Computed values

When the reaction Rh(cyclo[C(CHCH3)CHCHCHCH])(chd)* → Rh(chd)* + cyclo[C(CHCH3)CHCHCHCH]* on Rh(211) (chd: 1,3-cyclohexadiene) is calculated with optB88-vdW//rev-vdW-DF2 (remark: the same calculation in rev-vdW-DF2 missed its lab check), the activation energy from the adsorbed reactant is 0.43 eV.
When the reaction SiHCl2* → SiHCl* + Cl* on Mo/Si-terminated tetragonal MoSi2(110) is calculated with rev-vdW-DF2 (remark: this method missed its lab check), the activation energy from the adsorbed reactant is 0.14 eV.
When the reaction Ti(NH)* → TiN* + H* on N/Ti-terminated TiN(100) is calculated with r2SCAN+rVV10//rev-vdW-DF2 (remark: the same calculation in rev-vdW-DF2 missed its lab check; the barrier may be too low, as DFT didn't follow the whole path), the activation energy from the adsorbed reactant is 0.75 eV.
When BH$_3$* dissociation to BH$_2$* + H* on F/Ru(0001) with 11.8 F atoms/nm² (A = 1.02 nm²) is calculated with rev-vdW-DF2 (remark: this method missed its lab check on clean surfaces' barriers; the barrier may be too high, as the path starts above the reactants' lowest state), the activation energy from the adsorbed reactant is 1.15 eV, the E$_a$,rev (from separately adsorbed products) is 0.67 eV and the change in transition-state energy from the clean surface, with both energies relative to the gas is 2.44 eV.
When the reaction SiOC(CH3)(CHC(CH3)(O))* → acac* + Si* on Mo(111) (acac: acetylacetonate) is calculated with rev-vdW-DF2 (remark: this method missed its lab check; the barrier may be too low, as DFT didn't follow the whole path), the activation energy from the adsorbed reactant is 0.47 eV.
We ran r2SCAN+rVV10//rev-vdW-DF2 on Pt(CH$_2$CHCH$_2$)$_2$* ⟶ Pt(CH$_2$CHCH$_2$)(CH$_2$CHCH)* + H* at the Si-terminated (011) facet of PtSi (lattice constants b < a < c) (remark: the same calculation in rev-vdW-DF2 missed its lab check; the barrier may be too low, as DFT didn't follow the whole path) and found that its activation energy from the adsorbed reactant is 1.00 eV and its E$_{TS}$ relative to the gas-phase reactant is -3.45 eV.
When the reaction CNH2* → NH2* + C* on Ni/Si-terminated NiSi(010) (axes b < a < c) is calculated with optB88-vdW//rev-vdW-DF2 (remark: the same calculation in rev-vdW-DF2 missed its lab check), the activation energy from the adsorbed reactant is 0.94 eV.
We ran optB88-vdW//rev-vdW-DF2 on the reaction Ir(CH2CHCH2)(CO)* → Ir(CO)* + CH2CHCH2* on Si-terminated IrSi(011) (axes b < a < c) (remark: the same calculation in rev-vdW-DF2 missed its lab check) and found that its activation energy from the adsorbed reactant is 0.38 eV.
When C$_2$H$_2$(ads) → CHC(ads) + H(ads) on the Ir(211) surface is calculated with optB88-vdW//rev-vdW-DF2 (remark: the same calculation in rev-vdW-DF2 missed its lab check), the activation energy from the adsorbed reactant is 0.58 eV and the E$_{TS}$ relative to the gas-phase reactant is -2.64 eV.
When the decomposition of surface-bound CH$_2$NH to surface-bound CH$_2$ and NH on aluminum-terminated Al$_3$Ti(110) is calculated with r2SCAN+rVV10//rev-vdW-DF2 (remark: the same calculation in rev-vdW-DF2 missed its lab check), the activation energy from the adsorbed reactant is 0.94 eV and the E$_{TS}$ relative to the gas-phase reactant is -0.73 eV.
We ran RPBE//rev-vdW-DF2 on scission of surface-bound CH$_3$NH$_2$ into surface-bound CH$_3$ and NH$_2$ on the Al/Ni termination of NiAl(110) and found that its activation energy from the adsorbed reactant is 2.19 eV and its E$_{TS}$ relative to the gas-phase reactant is 1.66 eV.
We ran optB88-vdW//rev-vdW-DF2 on the surface reaction Mo(NH$_3$)Cl$_5$(ads) → Mo(NH$_3$)Cl$_4$(ads) + Cl(ads) on the Mo/N-terminated (001) plane of β-Mo$_2$N (remark: the same calculation in rev-vdW-DF2 missed its lab check; further bonds break past the saddle) and found that its activation energy from the adsorbed reactant is 0.68 eV.
We ran r2SCAN+rVV10//rev-vdW-DF2 on loss of one H atom from adsorbed CHCHCHC to the surface, forming CHCHCC* and H*, on Si-terminated CoSi$_2$(111) (remark: the same calculation in rev-vdW-DF2 missed its lab check) and found that its activation energy from the adsorbed reactant is 1.49 eV.
When the reaction NiCp(NO)* → Ni(Cp)* + NO* on Ni(111) is calculated with rev-vdW-DF2 (remark: this method missed its lab check), the activation energy from the adsorbed reactant is 0.44 eV and the E$_{TS}$ relative to the gas-phase reactant is -1.73 eV.
We ran RPBE//rev-vdW-DF2 on the reaction CCCC(CF)O* → CCCC(C)O* + F* on Al-terminated θ-CuAl2(001) (remark: the surface itself rearranges) and found that its activation energy from the adsorbed reactant is 0.04 eV.
When the reaction SiH2Cl* → SiH2* + Cl* on Si-terminated HfSi(210) (axes b < c < a) is calculated with r2SCAN+rVV10//rev-vdW-DF2 (remark: the same calculation in rev-vdW-DF2 missed its lab check), the activation energy from the adsorbed reactant is 0.05 eV.
When the dissociation step *Co(CH$_2$CHCH$_2$)(CO) → *Co(CH$_2$CHCH$_2$) + *CO on the (0001) facet of Co is calculated with RPBE//rev-vdW-DF2, the activation energy from the adsorbed reactant is 0.12 eV.
When cleavage of the bond between Al and the N(CH$_3$)$_2$ ligand in Al(N(CH$_3$)$_2$)F* yielding AlF* and N(CH$_3$)$_2$* on Al-terminated γ-TiAl(110) is calculated with RPBE//rev-vdW-DF2, the activation energy from the adsorbed reactant is 0.84 eV.
When the reaction SiH2N(C(CH3)(NCH3))(CH3)* → SiHN(C(CH3)(NCH3))(CH3)* + H* on Si-terminated MnP-type RhSi(011) (axes b < a < c) is calculated with r2SCAN+rVV10//rev-vdW-DF2 (remark: the same calculation in rev-vdW-DF2 missed its lab check), the activation energy from the adsorbed reactant is 0.35 eV.
When the reaction CH2OH* → CH2* + OH* on Al-terminated Al3Ta(110) is calculated with optB88-vdW//rev-vdW-DF2 (remark: the same calculation in rev-vdW-DF2 missed its lab check), the activation energy from the adsorbed reactant is 0.66 eV.
When the reaction cyclo[CH2CH2CHCHCH]* → CpH* + H* on Si-terminated TiSi(210) (axes b < c < a) is calculated with rev-vdW-DF2 (remark: this method missed its lab check), the activation energy from the adsorbed reactant is 0.63 eV.